Computed values

Calculations on Zn2VO3(PO4) [Cm] with DFT (r2SCAN) yield an atomic volume of 11.3 A^3/atom.
Calculations on In3SnO6 [R-3] (at 300 K) with DFT (r2SCAN) yield a frequency at which the normalised accumulated lattice thermal conductivity for 100 nm crystallites reaches 50% of 59 cm^-1 and a frequency at which the normalised accumulated lattice thermal conductivity for 100 nm crystallites reaches 90% of 154 cm^-1.
Calculations on LiNbO3-type ZnTiO3 [R3c] (at 600 K) with DFT (r2SCAN) yield a lattice thermal conductivity (kL) of 3.0 W m⁻¹ K⁻¹, an isotopically pure κph of 3.0 W m⁻¹ K⁻¹, a lattice thermal conductivity κL for 100 nm grains of 2.5 W m⁻¹ K⁻¹, a lattice thermal diffusivity (D_lat) of 0.79 mm²/s, a CV/V of 3.75 MJ/(m³ K) and a heat-capacity-weighted anharmonic linewidth (% of frequency) of 7.5.
Calculations on GdCuO3 [R-3c] with r2SCAN and HSE06 yield a high-frequency relative permittivity of 9.44, an ionic contribution to the dielectric constant of 26.2, an optical index n of 3.07, a double refraction of 0.186, a normal-incidence reflectivity from ε∞ of 0.259 and an electronic polarizability of 9.54 Å³ per formula unit.
Calculations on BiMgO(PO4) [P21/c] (at 600 K) with DFT (r2SCAN) yield an a-axis lattice thermal conductivity of 1.6 W m⁻¹ K⁻¹, a κL along b of 1.6 W m⁻¹ K⁻¹ and a c-axis lattice thermal conductivity of 1.6 W m⁻¹ K⁻¹.
Calculations on PtS [P42/m] with HSE06+SOC yield a S (undoped, τ ∝ 1/DOS, 600 K) of -965 uV/K and a S (undoped, τ ∝ 1/DOS, 900 K) of -646 uV/K.
Calculations on Cu3TaTe2S2 [Cmm2] (calculated at 300 K) with DFT (r2SCAN) yield a lattice thermal conductivity (kL) of 4.7 W m⁻¹ K⁻¹, an isotopically pure κph of 4.8 W m⁻¹ K⁻¹, a lattice thermal conductivity κL for 100 nm grains of 2.7 W m⁻¹ K⁻¹, a lattice thermal diffusivity (D_lat) of 2.9 mm²/s, a CV/V of 1.65 MJ/(m³ K) and a heat-capacity-weighted anharmonic linewidth (% of frequency) of 2.0.
With hybrid DFT (HSE06), we obtain for K2Co(HPO3)2·2H2O [C2/m] a high-frequency relative permittivity of 2.39, an optical index n of 1.55, a double refraction of 0.069, a normal-incidence reflectivity from ε∞ of 0.046 and an electronic polarizability of 16.7 Å³ per formula unit.
With r2SCAN+rVV10, we obtain for Sr3Si2As4 [C2/c] (calculated at 600 K) an a-axis lattice thermal conductivity of 1.9 W m⁻¹ K⁻¹, a κL along b of 1.6 W m⁻¹ K⁻¹ and a c-axis lattice thermal conductivity of 1.8 W m⁻¹ K⁻¹.
With r2SCAN+rVV10, we obtain for InGaSeS2 [Cmc21] a mass-specific isochoric heat capacity at 298 K of 0.350 J/(g K).
Calculations on K2MoO3(SeO3) [P21/c] with DFT (r2SCAN) yield a high-frequency relative permittivity of 2.95, an ionic contribution to the dielectric constant of 5.47, an optical index n of 1.72, a double refraction of 0.079, a normal-incidence reflectivity from ε∞ of 0.070 and an electronic polarizability of 15.4 Å³ per formula unit.
Calculations on electrons in Mg2TeSe [I-42d] with r2SCAN+SOC yield a S (600 K, doping 1e+18 cm⁻³) of -396 uV/K, a S (600 K, doping 1e+19 cm⁻³) of -214 uV/K and a S (600 K, doping 1e+20 cm⁻³) of -122 uV/K.
Calculations on Zr3Ni4Bi2Sb2 [I-42m] with DFT (r2SCAN) yield a largest thickness-shear coupling k² of 0.1 %, a thin-film piezo coefficient e31f (max.) of 0.10 C m⁻² and a (e31,f²/ε)_max of 0.05 GPa.
With r2SCAN and r2SCAN+rVV10, we obtain for MoTe2 [P-6m2] (remark: signs depend on the cell's orientation) an electronic EO coefficient r22^el of -0.26 pm/V.
Calculations on CuMg(SeO3)2 [C2/m] with DFT (r2SCAN) yield a vibrational Helmholtz free energy at 50 K of 68 meV per atom, a vibrational Helmholtz free energy at 100 K of 67 meV per atom, a vibrational Helmholtz free energy at 200 K of 57 meV per atom, a vibrational Helmholtz free energy at 298 K of 39 meV per atom, a vibrational Helmholtz free energy at 600 K of -50 meV per atom and a vibrational Helmholtz free energy at 1000 K of -222 meV per atom.
Calculations on AgCd2AlTe4 [I-42m] with DFT (r2SCAN) yield a no of 2.749 and a refractive index for polarisation parallel to the c-axis of 2.735.
Calculations on holes in Ba2SrCaSb2O [Immm] with r2SCAN+SOC (remark: The undoped crystal's own electrons and holes change the coefficient by 10 μV/K or more up to 10¹⁹ per cm³ at 900 K, and the second set's often at heavier doping and lower temperature too. Those values hang on the gap, and on giving electrons and holes the same relaxation time. r2SCAN usually makes a gap too narrow. HSE06 gives these bands a gap of 0.76 eV) yield a S (900 K, doping 1e+18 cm⁻³) of 171 uV/K, a S (900 K, doping 1e+19 cm⁻³) of 322 uV/K, a S (900 K, doping 1e+20 cm⁻³) of 151 uV/K and a S (900 K, doping 1e+21 cm⁻³) of 64 uV/K.
With r2SCAN+SOC, we obtain for electrons in AgCu2AsS4 [I-42m] (remark: The undoped crystal's own electrons and holes change the coefficient by 10 μV/K or more up to 10¹⁸ per cm³ at 600 K and up to 10¹⁹ at 900 K, and the second set's often at heavier doping and lower temperature too. Those values hang on the gap, and on giving electrons and holes the same relaxation time. r2SCAN usually makes a gap too narrow. HSE06 gives these bands a gap of 1.21 eV) a S (300 K, doping 1e+18 cm⁻³) of -280 uV/K, a S (300 K, doping 1e+19 cm⁻³) of -161 uV/K, a S (300 K, doping 1e+20 cm⁻³) of -104 uV/K and a S (300 K, doping 1e+21 cm⁻³) of -41 uV/K.
Calculations on holes in AsSe2 [C2] with HSE06+SOC yield a S (600 K, doping 1e+18 cm⁻³) of 611 uV/K, a S (600 K, doping 1e+19 cm⁻³) of 413 uV/K, a S (600 K, doping 1e+20 cm⁻³) of 221 uV/K and a S (600 K, doping 1e+21 cm⁻³) of 76 uV/K.
Calculations on YPS4 [P-1] with r2SCAN+rVV10 (remark: without LO-TO splitting) yield a top zone-centre optical mode of 611 cm^-1.
Calculations on LaMgIrO6 [P312] with DFT (r2SCAN) (remark: has imaginary modes) yield a minimum phonon frequency (negative if imaginary) of -25 cm^-1.
Calculations on Y4GeO8 [Pnma] with DFT (r2SCAN) yield a maximum polar LO phonon wavenumber of 779 cm^-1.
With DFT (r2SCAN), we obtain for BiIn2TaO8 [Cmmm] (calculated at 300 K) an a-axis lattice thermal conductivity of 12 W m⁻¹ K⁻¹, a κL along b of 8.5 W m⁻¹ K⁻¹ and a c-axis lattice thermal conductivity of 16 W m⁻¹ K⁻¹.
Calculations on Rb2FeF5 [Pnma] with r2SCAN+U yield a mass-specific isochoric heat capacity at 298 K of 0.551 J/(g K).